Simulation summary

Formula, Symmetry, Method, Average volume per atom [Å3/atom]
InLiO, P-42m, SevenNet-l3i5 (machine-learned potential), 18